Simulation summary

Within PET-OMat-S (machine-learned potential), Eu2Ag6AlGa3 in P-6m2 is found to have a K0 of 63 GPa.
tetragonal Zr2PdCu in No. 123 was studied in MACE-MPA-0 (machine-learned potential), where its K0 equals 114 GPa.
Within PET-MAD-S 1.6 (machine-learned potential), tetragonal SrZnPt2Sn in No. 119 is found to have a K0 of 93 GPa.
Within GGA-PBEsol, orthorhombic TaNbFe in No. 74 is found to have a K0 of 224 GPa.
Within PET-MAD-S 1.6 (machine-learned potential), tetragonal ordered RbCaAs0.5Sb0.5 in No. 99 is found to have a K0 of 21 GPa.
rhombohedral In5N2As2Sb in No. 160 was studied in PET-OMAD-S (machine-learned potential), where its K0 equals 62 GPa.
cubic Sc6Sn2N in No. 225 was studied in r²SCAN, where its K0 equals 86 GPa.
tetragonal KBSiS4 in No. 82 was studied in SevenNet-l3i5 (machine-learned potential), where its K0 equals 40 GPa.
AlLaPtAu in R3m was studied in GGA-PBEsol, where its K0 equals 102 GPa.
monoclinic ordered Rh2Al0.5Ga0.5Si2 in No. 12 was studied in PET-MAD-S 1.6 (machine-learned potential), where its K0 equals 170 GPa.
Within GGA-PBEsol, monoclinic YAgSe2 in No. 5 is found to have a K0 of 60 GPa.
cubic Nb3Ru in No. 225 was studied in PET-OMAD-S (machine-learned potential), where its K0 equals 201 GPa.
orthorhombic Nb3W5 in No. 25 was studied in GGA-PBEsol, where its K0 equals 263 GPa.
cubic MgZrIrRh in No. 216 was studied in GGA-PBEsol, where its K0 equals 179 GPa.
Within GGA-PBEsol, orthorhombic ordered MoAs0.5P0.5 in No. 44 is found to have a K0 of 220 GPa.
orthorhombic ordered Mg0.4Cd0.2Zn0.4Te in No. 44 was studied in PET-OMat-S (machine-learned potential), where its K0 equals 37 GPa.
Within GGA-PBEsol, trigonal ordered Ga0.5Al1.5NP in No. 156 is found to have a K0 of 114 GPa.
rhombohedral BaTaP2 in No. 166 was studied in GGA-PBEsol, where its K0 equals 93 GPa.
Within GGA-PBEsol, orthorhombic WVO4 in No. 44 is found to have a K0 of 117 GPa.
NaAgCdGeO4 in I-4 was studied in SevenNet-l3i5 (machine-learned potential), where its K0 equals 77 GPa.
cubic ordered Mg0.75Hg0.25Se in No. 215 was studied in PET-OMAD-S (machine-learned potential), where its K0 equals 47 GPa.
tetragonal GeNb2GaSb2 in No. 115 was studied in GGA-PBEsol, where its K0 equals 137 GPa.
tetragonal AlB4P4Sb in No. 82 was studied in GGA-PBEsol, where its K0 equals 133 GPa.
rhombohedral Y2Pt3Si in No. 166 was studied in PET-OMat-S (machine-learned potential), where its K0 equals 145 GPa.
Within r²SCAN, CsAuS in Cmcm is found to have a K0 of 16 GPa.
Within MACE-MPA-0 (machine-learned potential), rhombohedral Al4Ga2SbAs5 in No. 146 is found to have a K0 of 69 GPa.
Within PET-OMAD-S (machine-learned potential), tetragonal SrMgS2 in No. 123 is found to have a K0 of 60 GPa.
hexagonal Ti4B2PSe in No. 187 was studied in GGA-PBEsol, where its K0 equals 159 GPa.
tetragonal Cs4RbCuO2Se in No. 123 was studied in MACE-MPA-0 (machine-learned potential), where its K0 equals 20 GPa.
Within GGA-PBEsol, monoclinic Ge3STe2 in No. 8 is found to have a K0 of 44 GPa.
Within GGA-PBEsol, trigonal LiAlTe2 in No. 164 is found to have a K0 of 41 GPa.
Within r²SCAN, B2AsBi in P-4m2 is found to have a K0 of 106 GPa.